pristine RuAl(110), surface Ru atom (bonded to 6 Al and 4 Ru, and to O of the adsorbate; 0.1 Å above the adsorbate-free surface's top heavy atom) beside intact adsorbed MeOH, surface coverage 1.00 nm⁻²; PBEsol ΔSCF on r2SCAN+rVV10 geometries (remark: its lab check passed, but had no case like this; its calibration, in a metal, may not carry over); EB(Ru 3d5/2) (EF = 0, calibrated to one experimental line): 278.83 eV
adsorbate-free Ru(0001), surface Ru atom (bonded to 9 Ru, and to N of the adsorbate; 0.1 Å above the adsorbate-free surface's top heavy atom) beside intact adsorbed trimethyl(pyrrolidino)silane, surface coverage 0.99 nm⁻²; RPBE ΔSCF on r2SCAN+rVV10 geometries (remark: its lab check passed, but had no case like this); EB(Ru 3d5/2) (EF = 0, calibrated to one experimental line): 279.74 eV; Ru 3d5/2 core-level shift with respect to the substrate line: -0.25 eV